First-principles data

[WC] Mg2STe in R3m, (11-20) surface, 12.8 Å film: ionization energy = 5.6 eV
[r²SCAN+D3(BJ)-ATM] tetragonal cuprous oxide (Cu2O) in No. 96, (100)-oriented surface, 3.7 Å thick film (remark: doubtful: a label or description may not fit the structure that was computed): ionization energy = 5.2 eV; vs lab value: Cu2O (Pn-3m): ionisation energy 5.15 eV (photoemission threshold)
[HSE] ordered GaTe0.5S0.5, two-dimensional (2D) nanosheet: ionization energy = 6.0 eV
[mBEEF] tetragonal Tl2HgSnTe4 in No. 121, (100)-oriented surface, 16.8 Å thick film: ionization energy = 5.6 eV
[LDA] CaS2O6 in R3, sheet, 2 layers (remark: doubtful): ionization energy = 8.6 eV
[MVS] In3GaTe2Se2 in Pm, sheet, 2 layers (remark: doubtful): ionization energy = 5.9 eV
[HSE] monoclinic FrRbCu2Te2 in No. 8, (010)-oriented surface, 6.5 Å thick film: ionization energy = 4.4 eV
[GGA-PBEsol] trigonal Sr2CdO3 in No. 164, (10-10)-oriented surface, 15.4 Å thick film (remark: doubtful: the cells may differ in a second way, such as a distortion that only some of them made, so their differences needn't come from the stated change): ionization energy = 3.6 eV
[r²SCAN+D3(BJ)] monoclinic ordered Hf0.5Zr0.5S2 in No. 12, two-dimensional (2D) nanosheet, layer number N = 1: ionization energy = 6.7 eV
[WC] orthorhombic YSc2N3 in No. 63, (100)-oriented surface, 17.1 Å thick film: ionization energy = 3.4 eV
[r²SCAN] InAl4As3Sb2 in Cm, (010) surface, 6.3 Å film: ionization energy = 5.4 eV
[MS-PBEl] Li3LaAs2, (10-10) film, about 11 Å thick, with Na for the outermost Li: ionization energy = 2.9 eV
[LDA] tetragonal Cs2TeCl4I2 in No. 139, (101)-oriented surface, 18.8 Å thick film: ionization energy = 6.0 eV
[HSE12s] trigonal Hf2ZrSiC4 in No. 156, (11-20)-oriented surface, 3.5 Å thick film: ionization energy = 3.9 eV
[WC] orthorhombic Al2GeO5 in No. 63, (001)-oriented surface, 9.4 Å thick film: ionization energy = 8.1 eV
[r²SCAN] orthorhombic silver antimony sulfide (AgSbS2) in No. 62, (100)-oriented surface, 6.2 Å thick film: ionization energy = 5.6 eV
[LDA] monoclinic bismuth oxyselenide (Bi2O2Se) in No. 15, (001)-oriented surface, 5.7 Å thick film: ionization energy = 6.1 eV; vs lab value: Bi2O2Se (I4/mmm): ionisation energy 5.1 eV (n-type, valence band level)
[HSE12s] CdHfF6, (001) slab, roughly 8 angstroms thick: ionization energy = 12.0 eV
[HSE] tetragonal CaBi2F8 in No. 139, (100)-oriented surface, 8.4 Å thick film: ionization energy = 9.3 eV
[GGA-PBEsol] orthorhombic Sr2ZrO4 in No. 55, (010)-oriented surface, 5.1 Å thick film: ionization energy = 4.2 eV
[PBEsol+D3] rhombohedral SiSbSe3 in No. 148, two-dimensional (2D) nanosheet, 2-layer slab: ionization energy = 5.2 eV
[LDA+U] lithium niobate-type magnesium titanate, (11-20)-oriented surface, 7.6 Å thick film: ionization energy = 7.0 eV
[PBEsol+D3(BJ)] monoclinic BeAs2 in No. 14, (001)-oriented surface, 11.0 Å thick film: ionization energy = 5.0 eV
[GGA-PBEsol] monoclinic IrInO4 in No. 14, (001)-oriented surface, 5.2 Å thick film: ionization energy = 5.9 eV